DFT results

Compound; Space group; Functional; Remark; net magnetization [μB per atom]
Ge1 O6 Zr2; P2/c; DFT (r2SCAN); -; 0.0
LiIrSi2 (lithium iridium silicide); Cmcm; DFT (r2SCAN); -; 0.0
As2 Ba2 F1 In1; I-42d; r2SCAN+rVV10; -; 0.0
Sc2Zr2C3 (scandium zirconium carbide); C2/m; DFT (r2SCAN); the magnetic order is undecided; 0.1